We ran MEAM (force field) on MoPt in Pmma, orthorhombic (+1% [100] uniaxial strain) and found that its energy difference ΔE with respect to the unstrained lattice is 1.591 meV/atom and its uniaxial stress σ (positive in tension) is 3.412 GPa. When CrIr₃ in P6₃/mmc, hexagonal (+2.25% [0001] uniaxial strain, lateral dimensions fixed) is calculated with PBEsol, the energy difference ΔE with respect to the unstrained lattice is 13.16 meV/atom and the uniaxial stress σ (positive in tension) is 13.81 GPa. When C₁₆H₂₄Cl₂N₂O₄ in P1̄, triclinic (biaxially strained by +2% in the (001) plane) is calculated with r²SCAN+D3(BJ), the energy difference ΔE with respect to the unstrained lattice is 0.446 meV/atom and the average in-plane stress (σxx + σyy)/2 (tensile > 0) is 0.417 GPa. We ran CHGNet 0.3.0 (machine-learned potential) on CdSnS in P3m1 (+1.2% biaxial strain in the (0001) plane) and found that its energy difference ΔE with respect to the unstrained lattice is 0.525 meV/atom and its average in-plane stress (σxx + σyy)/2 (tensile > 0) is 0.274 GPa. We ran r²SCAN+D3(BJ) on W3MoSe4Te4 in Cm (+2% uniaxial strain along [100], other dimensions held) and found that its energy difference ΔE with respect to the unstrained lattice is 1.032 meV/atom and its uniaxial stress σ (positive in tension) is 0.768 GPa. We ran PET-OMat-S (machine-learned potential) on NbMoTi2O8 in C222 (-4.5% biaxial strain in the (001) plane, other dimensions held) and found that its energy difference ΔE with respect to the unstrained lattice is 60.44 meV/atom and its average in-plane stress (σxx + σyy)/2 (tensile > 0) is -17.99 GPa. We ran PBEsol on CsY₂TlTe₄ in P6̄m2, hexagonal (biaxially strained by -1.2% in the (0001) plane) and found that its energy difference ΔE with respect to the unstrained lattice is 1.911 meV/atom and its average in-plane stress (σxx + σyy)/2 (tensile > 0) is -0.682 GPa. We ran LDA on TiNbN₂ in P4/mmm, tetragonal (biaxially strained by -0.8% in the (001) plane) (remark: doubtful) and found that its energy difference ΔE with respect to the unstrained lattice is 3.395 meV/atom. When MnV₅B₈ in C2, monoclinic (biaxially strained by -1.5% in the (100) plane) is calculated with PET-OMat-S (machine-learned potential), the energy difference ΔE with respect to the unstrained lattice is 8.408 meV/atom and the average in-plane stress (σxx + σyy)/2 (tensile > 0) is -10.90 GPa. When CdPb₄S₅ in I4/mmm, tetragonal (+2% [100] uniaxial strain, lateral dimensions fixed) is calculated with PET-OMAD-S (machine-learned potential), the energy difference ΔE with respect to the unstrained lattice is 2.449 meV/atom and the uniaxial stress σ (positive in tension) is 1.577 GPa. When Sc₂H₂FBr₃ in P3m1, trigonal (shear strain of +6.75% between the [112̄0] and [0001] directions) is calculated with PET-MAD-S 1.6+D3(BJ) (machine-learned potential), the energy difference ΔE with respect to the unstrained lattice is 2.122 meV/atom and the shear stress σs is 0.569 GPa. When C3S2 in Cmce (+3% shear strain between [100] and [010]) is calculated with r²SCAN+D3(BJ), the energy difference ΔE with respect to the unstrained lattice is 0.178 meV/atom and the shear stress σs is 0.091 GPa. We ran optPBE-vdW on BeHg4Te5 in I-4 (+2.4% biaxial strain in the (001) plane, other dimensions held) and found that its energy difference ΔE with respect to the unstrained lattice is 8.798 meV/atom and its average in-plane stress (σxx + σyy)/2 (tensile > 0) is 1.647 GPa. When Mg₃Pd₄Ga₂ in P3̄m1, trigonal (biaxially strained by -2.4% in the (0001) plane) is calculated with r2SCAN (remark: doubtful), the energy difference ΔE with respect to the unstrained lattice is 13.82 meV/atom. When CuMo8 in I4/mmm (+1.5% uniaxial strain along [110]) is calculated with PET-OMAD-S (machine-learned potential), the energy difference ΔE with respect to the unstrained lattice is 1.775 meV/atom and the uniaxial stress σ (positive in tension) is 2.588 GPa. When CaInF₆ in Fm3̄m, cubic (biaxially strained by -1.5% in the (001) plane) is calculated with PBEsol, the energy difference ΔE with respect to the unstrained lattice is 4.113 meV/atom and the average in-plane stress (σxx + σyy)/2 (tensile > 0) is -2.227 GPa. When Pb₃SnS₄ in C2/c, monoclinic (-1.5% [001] uniaxial strain) is calculated with PET-OMat-S (machine-learned potential), the energy difference ΔE with respect to the unstrained lattice is 0.936 meV/atom and the uniaxial stress σ (positive in tension) is -0.750 GPa. We ran r2SCAN on MgHg₃S₂Se₂ in R3m, rhombohedral (biaxially strained by -2% in the (0001) plane) and found that its energy difference ΔE with respect to the unstrained lattice is 6.132 meV/atom and its average in-plane stress (σxx + σyy)/2 (tensile > 0) is -1.794 GPa. We ran AM05 on NaCuSe in Cmme, orthorhombic (biaxially strained by +2% in the (001) plane) and found that its energy difference ΔE with respect to the unstrained lattice is 1.212 meV/atom and its average in-plane stress (σxx + σyy)/2 (tensile > 0) is 0.456 GPa. We ran Stillinger-Weber (force field) on ZnCdHg3S2Te3 in Pm (-0.5% biaxial strain in the (001) plane) and found that its energy difference ΔE with respect to the unstrained lattice is 0.344 meV/atom and its average in-plane stress (σxx + σyy)/2 (tensile > 0) is -0.392 GPa. When Fe₄B₃ in C2/c, monoclinic (shear strain of +4.5% between the [001] and [010] directions) is calculated with MACE-MPA-0 (machine-learned potential), the energy difference ΔE with respect to the unstrained lattice is 6.857 meV/atom and the shear stress σs is 5.731 GPa. We ran PET-MAD-S 1.6 (machine-learned potential) on HfTaV₂C₄ in C2/m, monoclinic (+4.5% [100] uniaxial strain) and found that its energy difference ΔE with respect to the unstrained lattice is 19.93 meV/atom and its uniaxial stress σ (positive in tension) is 13.84 GPa. When TaNbI6Br2 in C2 (-0.75% uniaxial strain along [010]) is calculated with r²SCAN+D3(BJ), the energy difference ΔE with respect to the unstrained lattice is 0.427 meV/atom and the uniaxial stress σ (positive in tension) is -0.532 GPa. We ran PBEsol on Ba4Zr3S10 in I4/mmm (+1.5% uniaxial strain along [110]) and found that its energy difference ΔE with respect to the unstrained lattice is 1.452 meV/atom and its uniaxial stress σ (positive in tension) is 1.212 GPa. When LiH3O2 in C2/m (+1.5% biaxial strain in the (001) plane) is calculated with rev-vdW-DF2, the energy difference ΔE with respect to the unstrained lattice is 0.336 meV/atom and the average in-plane stress (σxx + σyy)/2 (tensile > 0) is 0.826 GPa. When pyrite-type PbO₂ (biaxially strained by -0.5% in the (001) plane) is calculated with MACE-MPA-0 (machine-learned potential), the energy difference ΔE with respect to the unstrained lattice is 0.461 meV/atom and the average in-plane stress (σxx + σyy)/2 (tensile > 0) is -1.091 GPa. When Sc₅GeSeS₄ in C2/m, monoclinic (biaxially strained by +1.2% in the (010) plane) is calculated with MACE-MPA-0 (machine-learned potential), the energy difference ΔE with respect to the unstrained lattice is 2.879 meV/atom and the average in-plane stress (σxx + σyy)/2 (tensile > 0) is 1.841 GPa. When SnPt2O6 in C2/m (+1.5% shear strain between [001] and [010]) is calculated with SevenNet-l3i5+D3(BJ) (machine-learned potential), the energy difference ΔE with respect to the unstrained lattice is 0.369 meV/atom and the shear stress σs is 0.626 GPa. When La₂BiTe in Cmme, orthorhombic (biaxially strained by +0.75% in the (001) plane) is calculated with PET-OMat-S (machine-learned potential), the energy difference ΔE with respect to the unstrained lattice is 1.033 meV/atom and the average in-plane stress (σxx + σyy)/2 (tensile > 0) is 0.607 GPa. When InN in P4₂/mnm, tetragonal (biaxially strained by -0.5% in the (001) plane) is calculated with PBEsol, the energy difference ΔE with respect to the unstrained lattice is 0.540 meV/atom and the average in-plane stress (σxx + σyy)/2 (tensile > 0) is -0.801 GPa. When Mo2As3 in C2/m (+2% uniaxial strain along [001]) is calculated with CHGNet 0.3.0 (machine-learned potential), the energy difference ΔE with respect to the unstrained lattice is 1.375 meV/atom and the uniaxial stress σ (positive in tension) is 1.256 GPa. When In₂Al₄As₅Bi in P3m1, trigonal (-2.25% (0001) biaxial strain, out-of-plane dimension fixed) is calculated with OFR2, the energy difference ΔE with respect to the unstrained lattice is 13.74 meV/atom and the average in-plane stress (σxx + σyy)/2 (tensile > 0) is -3.780 GPa.